First-principles data

Task: estimate the r²SCAN result for BAs [F-43m] (in tension along [111], other stresses relaxed).
Answer: separation of the boron–arsenic neighbours most extended by the load at 12.5% applied tensile strain 2.342 Å, separation of the boron–arsenic neighbours most extended by the load at 15% applied tensile strain 2.422 Å, separation of the boron–arsenic neighbours most extended by the load at 16.2% applied tensile strain 2.466 Å and separation of the boron–arsenic neighbours most extended by the load at 17.5% applied tensile strain 2.519 Å